We ran transition-state theory on optB88-vdW//r²SCAN+rVV10 (no better than guessing on published processes) on the initial uptake of tricarbonyl(2,3-dimethylbutadiene)ruthenium after the inhibitor trimethoxy(propyl)silane (100 Pa; a layer with a one-molecule gap in each cell wherever it stays) on bare Ru(0001) vs. methylated amorphous SiO$_2$ standing in for SiOCH, σ(Si-CH$_3$) = 2.8 nm⁻², σ(OH) = 1.4 nm⁻² (precursor supplied at 10 Pa) (remark: r2SCAN+rVV10 missed its lab check on sticking probabilities; first steps on ideal surfaces, not a film's selectivity; one patch of a glass that a learned potential made; the limits are for a further step that takes 1 s or no time; the slab may have a lower form; this approach missed its lab check on selectivity; uptake on Ru(0001) is rough; uptake on SiOCH may be too low) and found that its lower limit of log_10[R$_{uptake}$(Ru(0001))/R$_{uptake}$(SiOCH)] at 250 °C is 9.7, its lower limit of log_10[R$_{uptake}$(Ru(0001))/R$_{uptake}$(SiOCH)] at 350 °C is 9.2, its orders of magnitude by which uptake on Ru(0001) is faster than on SiOCH at 250 °C, upper limit is 11.5 and its orders of magnitude by which uptake on Ru(0001) is faster than on SiOCH at 350 °C, upper limit is 11.7.